DFT results

GGA-PBEsol run on Fe2InB2 in Cmmm (remark: not the ground state) finished: formation energy = -0.18 eV per atom
r²SCAN run on Be4IrIn in F-43m finished: formation energy = -0.28 eV per atom
MS2 run on ordered Sc2P0.5As0.5Bi in P2/m (remark: doubtful: it includes the strain energy of another functional's geometry) finished: formation energy = -1.11 eV per atom
r²SCAN run on LiAgAlGaS4 in I-4 finished: formation energy = -1.05 eV per atom
r2SCAN-L run on ordered Mg0.5Hg0.5Se in C2/m finished: formation energy = -0.72 eV per atom
AM05 run on BaMgF4 in Cmc21 (remark: doubtful: it includes the strain energy of another functional's geometry) finished: formation energy = -3.67 eV per atom
LAK run on MnPdCuGe2 in I-4m2 (remark: doubtful: it includes the strain energy of another functional's geometry) finished: formation energy = 0.01 eV per atom
PET-OMAD-S (machine-learned potential) run on TiSi2C3 in P3m1 finished: formation energy = -0.16 eV per atom